| Formula | Space group | Functional | Remark | Directionally averaged hole effective mass (harmonic mean) [m_e] |
|---|---|---|---|---|
| Sn2Ge3Si3 | Amm2 | HSE06 hybrid DFT | - | 0.113 |
| C<sub>4</sub>Cd<sub>3</sub>N<sub>8</sub>Sr | R-3m | WC | doubtful | 0.803 |
| potassium calcium triiodide (KCaI<sub>3</sub>) | R-3 | r²SCAN+rVV10 | doubtful | 1.062 |
| As<sub>4</sub>Ga<sub>7</sub>N<sub>3</sub> | R3 | TASK | doubtful | 0.925 |